A Ga atom (with a share of the trapped electrons; neighbours O at 1.85, 1.90 and 1.94 Å; nearest metal Ga at 2.67 Å; 1.68 Å from the defect) at an O vacancy (charge 0; the missing O was bonded to 2 Ga and 1 Zn; nearest metals Ga at 1.5 Å, Ga at 1.7 Å, Zn at 2.1 Å, Ga at 3.2 Å and In at 3.5 Å) in amorphous oxide with a metal composition of In:Ga:Zn = 10:1:1 was studied in LAK ΔSCF on r2SCAN geometries (remark: not checked against measurements; a learned potential made the glass; it may ionize in a larger cell), where its Ga 2p BE shift vs. mean Ga BE of the defect-free film equals -0.79 eV.
Within r2SCAN+rVV10, a single iron adatom on 4H-SiC(0001) bearing one H on each top Si atom is found to have a shortest distance to an H atom at the most stable adsorption site of 1.67 Å, an adatom height at the lowest-energy site, relative to the outermost atom of the clean surface of -0.03 Å, a Bader charge at the most stable site of 0.24 e and an abs(μ_spin) on the adatom (Hirshfeld, lowest site) of 1.96 Bohr magnetons.
a single Au atom adsorbed on Mg(0001) was studied in r2SCAN+rVV10 (remark: this method missed its lab check on barriers), where its hopping barrier along the easiest diffusion direction equals 0.039 eV and its exchange-mechanism migration barrier of the adatom at the surface equals 0.569 eV.
Within r2SCAN+rVV10, a surface Ru atom (bonded to 9 Ru, and to O of the adsorbate; 1.2 Å below the adsorbate-free surface's top heavy atom) beside intact adsorbed SiMe3(OH) on Ru(0001)-(2×2) with 0.25 ML of O in hcp sites (adsorbed at a surface density of 0.99 × 10¹⁴ per cm²) is found to have a lower end of the Ru–Ru bond-length range of 2.57 Å, a maximum bond distance r_max(Ru–Ru) of 2.72 Å and a distance from surface Ru to the bonded O atom of the adsorbate of 2.22 Å.
Randomly distributed Re_Cu substitutional defects in Al2Cu (space group I4/mcm) (36% of Cu sites, equivalent to 11.9 per 100 total lattice sites) was studied in GGA-PBEsol (remark: not fully relaxed), where its typical dNN(Re–Re) equals 3.68 Å, its typical shortest Re–Cu distance for each Re atom equals 2.55 Å, its typical shortest Re–Al distance for each Re atom equals 2.54 Å, its typical dNN(Cu–Cu) equals 2.41 Å, its typical shortest Cu–Al distance for each Cu atom equals 2.53 Å and its typical dNN(Al–Al) equals 2.79 Å.
The Cu_Y defect in C-type O3Y2 (Y sublattice position coordinated by 6 O atoms, mean separation 2.28 Å, total spin magnetization 2 μB (charge state +2), 1 μB (charge state +1)) was studied in DD-r2SCAN (remark: the same atoms are lower as another defect; such values missed their lab check), where its ΔE_rel at q = +2, initial geometry q = +1 equals 1.27 eV, its Huang–Rhys factor S for relaxation in charge state +2 from the geometry of charge state +1 equals 33, its effective vibrational quantum ħΩ at charge +2 along the generalized coordinate Q between charge states +2 and +1 equals 34 meV, its ΔE_rel at q = +1, initial geometry q = +2 equals 1.30 eV, its Huang–Rhys factor S for relaxation in charge state +1 from the geometry of charge state +2 equals 31 and its effective vibrational quantum ħΩ at charge +1 along the generalized coordinate Q between charge states +2 and +1 equals 37 meV.
Within HSE06-D3(BJ)//r2SCAN+rVV10, the ligand transfer F* + GaCl3 → Cl* + GaFCl2, which hands Cl to a top Al atom (originally bonded to 5 F) on α-AlF3(01-12), 5c site (simulation cell with a 1.92 nm² cross-section parallel to the surface) (remark: not checked against measurements; the ligand ends on another atom) is found to have an E(separated products) − E(most strongly bound state found) of 2.56 eV.
the cleavage of Si(CH3)3(N(C(CH3)(NCH3))(CH3))* into N,N'-dimethylacetamidinate (Me-amd*) and Si(CH3)3* on Co(0001) (Me-amd: N,N'-dimethylacetamidinate) was studied in harmonic transition-state theory on optB88-vdW//rev-vdW-DF2 (remark: the same calculation in rev-vdW-DF2 missed its lab check on barriers), where its log10 of the rate constant of the forward reaction in s⁻¹ at 200 °C equals 2.3, its log10 of the rate constant of the forward reaction in s⁻¹ at 300 °C equals 4.1, its log10 of the rate constant of the forward reaction in s⁻¹ at 400 °C equals 5.3, its lg(k_rev/s⁻¹) at 300 °C, site-normalised, unit coverages equals -3.1 and its base-10 logarithm of the reactive sticking coefficient at 300 °C equals -4.8.
Within HSE06 on r2SCAN geometries, an O atom (bonded to 2 In and 1 Ga at 1.92 to 2.14 Å) in a-In-Ga-O (cation ratio In:Ga = 2:1) (quenched sample no. 3, free of defects) (remark: such values missed their lab check; a learned potential made the glass) is found to have a ¹⁷O NMR quadrupolar coupling parameter C_Q of 3.76 MHz.
An In atom (bonded to 6 O; 3.30 Å from the defect) at interstitial H (charge -1; as H on metal; nearest metals In at 1.8 Å, In at 2.0 Å, In at 2.9 Å, In at 3.1 Å and In at 3.1 Å) in a-In2O3 was studied in HSE06 on r2SCAN geometries (remark: such values missed their lab check, which had only other elements; a learned potential made the glass; usually not the lowest form at this charge; includes a lasting rearrangement of the glass), where its C_Q(¹¹⁵In) equals 175 MHz.
The 13 O atoms (those within 4 Å of the defect) at interstitial H (charge -1; as H on metal; nearest metals Zn at 1.7 Å, In at 1.9 Å, Zn at 2.8 Å, Zn at 3.0 Å and Zn at 3.4 Å) in a-In-Zn-O (cation ratio In:Zn = 2:1) was studied in r2SCAN meta-GGA (remark: not checked against measurements; a learned potential made the glass; usually not the lowest form at this charge; includes a lasting rearrangement of the glass; without the cell's charged background, about 0.2 eV higher per unit of positive charge), where its initial-state contribution to the mean oxygen 1s binding-energy shift from the same atoms in the absence of the defect equals -0.10 eV.
The reaction Sn (adatom) + Si (top layer) → Sn (top layer) + Si (adatom) (an adatom's exchange into the top layer) on clean, fully strained Si0.75Ge0.25(001)-2×1, lattice-matched in plane to Si (strain −1.0%) (cell cross-section 2.36 nm² parallel to the surface) was studied in rev-vdW-DF2//r2SCAN+rVV10 (remark: not checked against measurements; one random arrangement of the alloy), where its energy of reaction equals 0.24 eV.
the Mo(110)/w-Al0.75Y0.25N(0001)/Mo(110) capacitor in short circuit (8 cation layers, ordered zigzag-chain alloy, bcc Mo electrodes lattice-matched to the film, monodomain) was studied in PBEsol with a finer k-mesh on r2SCAN+rVV10 geometries (remark: the same calculation in r2SCAN+rVV10 missed its lab check; the electrode is strained by up to 5.1%; an interface reacted; includes any change in the interface's bonding), where its ΔΦB for electrons (P away from electrode − P toward electrode) equals -0.68 eV.
Within HSE06 ΔSCF, a Hf atom (bonded to 5 O at 1.95 to 2.19 Å; 3.7 Å from the defect's centre; 2.4 Å into the amorphous HfO2 from the interface) at a Si dangling bond (backed by three Si) (charge 0; spin moment 1 μB; 0.7 Å into the Si from the interface) in a stack of HfO2-covered Si(001) (remark: atoms' shifts narrowly missed their lab check; one small model of the interface; the mean of any spin-split line; includes a move of the unpaired electrons, which photoemission may not show; the frozen core made Hf's shifts 21% too large in test molecules) is found to have a Hf 4f chemical shift relative to the same atom in the absence of the defect of -0.14 eV.
Within HSE06 hybrid DFT, the Co_i defect in zinc-blende AsGa (charge +1, spin 1, about Td symmetry, nucleus: Ga with 4 As at 2.45 to 2.46 Å, 8.39 Å from the atom with the most spin, mean of 24 alike) is found to have a net spin within the atom's Voronoi cell of 0.000 electrons.
An O atom (neighbours Ga at 1.85 Å (which has 4 O), Ga at 1.87 Å (4 O), Ga at 2.01 Å (5 O); 1.96 Å from the defect) at an O vacancy with one H 3.4 Å away (charge +1; as H on metal; the missing O was bonded to 1 In and 3 Ga; the metals nearest to the vacant site are Ga at 1.8 Å, Ga at 2.0 Å, Ga at 2.2 Å, In at 2.7 Å and Ga at 3.3 Å) in amorphous In-Ga oxide (In:Ga = 1:2) was studied in r2SCAN meta-GGA (remark: not checked against measurements; a learned potential made the glass; without the cell's charged background, about 0.2 eV higher per unit of positive charge; with the core hole its sign may differ), where its ΔEB(O 1s, initial state) with respect to the pristine-film O average equals 0.52 eV and its initial-state chemical shift of the O 1s XPS binding energy from the same atom's defect-free value equals 0.67 eV.
(100) cleavage through a layer of interstitial O in Cu (space group Fm-3m) (1 O per 4 primitive in-plane unit cells (planar density 3.92 × 10¹⁴ cm⁻²), electrically neutral cell, cleaved between layers initially 1.79 Å apart, O on the relaxed fracture surface) was studied in r2SCAN meta-GGA, where its work function φ (of the face with O) equals 5.04 eV.
Within HSE06 on r2SCAN geometries, an O atom (bonded to 1 Ga and 2 Zn at 1.83 to 2.00 Å) in a-Ga-Zn-O (cation ratio Ga:Zn = 1:5) (quenched sample no. 7, free of defects) (remark: such values missed their lab check; a learned potential made the glass) is found to have a ¹⁷O NMR quadrupolar coupling parameter C_Q of -1.97 MHz.
Within rev-vdW-DF2, an ordered monolayer of the phosphonic acid C11H25O4P (R-PO(OH)2 → RPO3H* + ½ H2, R = 11-hydroxyundecyl) on bare TiN(100) (3.2 molecules per nm², 2 per cell) (remark: not checked against measurements) is found to have a monolayer formation energy per molecule from the uncoated substrate and the vapor (negative values favorable) of -3.89 eV, a monolayer formation energy per unit area from the uncoated surface and the gas (negative if favourable) of -12.4 eV/nm² and a bare-substrate work function of 3.18 eV.
Within r2SCAN meta-GGA, an O atom (bonded to 1 In and 2 Ga; 2.83 Å from the defect) at interstitial H (charge +1; as a hydroxyl; nearest metals Ga at 2.2 Å, Ga at 2.5 Å, In at 2.6 Å, Ga at 2.8 Å and Ga at 3.0 Å) in a-In-Ga-O (cation ratio In:Ga = 1:5) (remark: not checked against measurements; a learned potential made the glass; without the cell's charged background, about 0.2 eV higher per unit of positive charge; with the core hole its sign may differ) is found to have a ΔEB(O 1s, initial state) with respect to the pristine-film O average of 0.37 eV and an initial-state chemical shift of the O 1s XPS binding energy from the same atom's defect-free value of -0.05 eV.
Within G0W0@ωB97X-D3(BJ)//ωB97X-D3(BJ), gaseous MoO2(acac)2 (name: bis(acetylacetonato)dioxomolybdenum) (remark: not checked against measurements) is found to have a binding energy of occupied level 13, counted from the highest, with levels of like energy grouped of 14.0 eV, a binding energy of occupied level 14, counted from the highest, with levels of like energy grouped of 14.3 eV, a binding energy of occupied level 15, counted from the highest, with levels of like energy grouped of 14.5 eV, a binding energy of occupied level 16, counted from the highest, with levels of like energy grouped of 14.6 eV, a binding energy of occupied level 17, counted from the highest, with levels of like energy grouped of 14.9 eV and a binding energy of occupied level 18, counted from the highest, with levels of like energy grouped of 15.2 eV.
Within r2SCAN+rVV10, N2 on Si(111) terminated by one Cl atom per surface Si atom (associative (non-dissociative) adsorption at 0.87 nm⁻²) (remark: not checked against measurements) is found to have a binding energy to the surface (negative if bound) of -0.08 eV.
The band of the bend of OH bonded to two Hf (the highest in wavenumber of 5 such; 3 modes per cell) at the reacting site before the step O-H* + HfCl4 → O-HfCl3* + HCl on hydroxylated (001)-oriented monoclinic HfO2 surface with 7.6 × 10¹⁴ bridging OH/cm² (cell covering 1.1 square nanometres) was studied in r2SCAN+rVV10 (remark: such values missed their lab check in r2SCAN+rVV10), where its intensity-weighted harmonic frequency ΣI_iω_i/ΣI_i equals 1107 cm^-1 and its vibrational wavenumber in the harmonic approximation with hydrogen exchanged for deuterium equals 802 cm^-1.
Within HSE06 hybrid DFT, a Ga atom (bonded to 4 N at 1.88 to 2.34 Å; 2.0 Å from the defect's centre; 0.9 Å into the GaN from the interface at the N face (000-1) of GaN) at interstitial H (charge +1; 2.8 Å into the GaN from the interface at the N face (000-1) of GaN) in a stack of coherent epitaxial film of Al0.25Ga0.75N on the (0001) surface of GaN (remark: one small model of the interface; the alloy is an ordered stand-in) is found to have a net charge on Ga from ground-state IAO population analysis of 0.85 e.
interstitial H in amorphous In-Y-O with an In/Y atomic ratio of 5/1 (q = -1, d(H–In) = 1.87 Å, 1.98 Å, d_min(H···O) = 2.50 Å) was studied in r2SCAN meta-GGA (remark: a learned potential made the glass; this method's wavenumbers just missed their lab check), where its top harmonic frequency among the H vibrations equals 1326 cm^-1 and its Bader atomic charge of H equals -0.45 e.
Within TASK, HfO2/Ge(001) interface with a nearby oxygen vacancy (0.4 Å into the amorphous HfO2 from interface 1, the upper (001) face of Ge against HfO2, at a site bonded to 2 Ge + 1 Hf) (remark: one site in one model; one charge is only metastable; a nearby site is lower; a lower state of another sort isn't counted; includes a wider rearrangement of the stack; the carrier is trapped on other atoms nearby; a lower structure may be missing; a broken-symmetry spin state; the same calculation in HSE06 missed its lab check) is found to have a (+2/+1) charge transition level above the Ge VBM of -0.24 eV.
HCOOH(ads) → COOH(ads) + H(ads) on Mo(321) at a Br precoverage of 6.3 nm⁻² (1.11 nm² of surface per periodic cell) was studied in r2SCAN+rVV10//rev-vdW-DF2 (remark: not checked against measurements), where its reaction energy relative to isolated adsorbed species, without coadsorbate interactions equals -0.62 eV.
An O atom (bonded to 2 In and 1 Ga; 3.10 Å from the defect) at an O vacancy holding one H (charge +1; as H on metal; the missing O was bonded to 3 In; nearest metals In at 2.2 Å, In at 2.5 Å, In at 2.6 Å, In at 2.8 Å and Ga at 3.0 Å) in amorphous In-Ga oxide (In:Ga = 3:1) was studied in LAK on r2SCAN geometries (remark: such values missed their lab check; a learned potential made the glass), where its ¹⁷O NMR quadrupolar coupling parameter C_Q equals 5.72 MHz.
Within r2SCAN meta-GGA, a Ga atom (bonded to 4 O at 1.83 to 2.05 Å) in a-Ga-Zn-O (cation ratio Ga:Zn = 1:2) (quenched sample no. 7, free of defects) (remark: such values missed their lab check; a learned potential made the glass) is found to have a ⁷¹Ga quadrupolar coupling constant C_Q of 26.8 MHz and an electric field gradient asymmetry parameter of 0.32.
an intermediate of the gas-phase reaction Hf(CH3O)(MeCp)2(CH3) + HOSiH2OSiH2OH → Hf(OSiH2OSiH2OH)(CH3O)(MeCp)(CH3) + MeCpH (singlet, whose only reacting bonds are the old H-O and the new H-C; path: direct proton transfer from the second OH; second reactant: a molecular model of a pair of neighbouring silanols; surface modeled: silica; MeCpH: 1-methylcyclopentadiene) was studied in ωB97X-D3(BJ), where its S − S(separated reactants) at 298 K and 1 bar equals -176.9 J/(mol K), its length of the extra hafnium-oxygen bond connecting the two reaction partners equals 1.98 Å, its MBO of the extra Hf–O bond between the two reactants equals 0.88 and its Hirshfeld fragment charge (first reactant) equals 0.27 e.
an O vacancy holding one H in amorphous In-Mg oxide (In:Mg = 5:1) (charge +1, with H bonded to In at 1.91 Å, Mg at 2.29 Å, In at 2.33 Å, and 2.75 Å from the nearest O) was studied in r2SCAN meta-GGA (remark: a learned potential made the glass; this method's wavenumbers just missed their lab check), where its top harmonic frequency among the H vibrations equals 1226 cm^-1 and its Bader atomic charge of H equals -0.55 e.
gaseous Hf(OMe)4(PH3) (name: tetramethoxo(phosphine)hafnium) was studied in G0W0@ωB97X-D3(BJ)//ωB97X-D3(BJ) (remark: not checked against measurements), where its binding energy of occupied level 13, counted from the highest, with levels of like energy grouped equals 15.4 eV, its binding energy of occupied level 14, counted from the highest, with levels of like energy grouped equals 21.4 eV, its binding energy of occupied level 15, counted from the highest, with levels of like energy grouped equals 21.5 eV and its binding energy of occupied level 16, counted from the highest, with levels of like energy grouped equals 29.6 eV.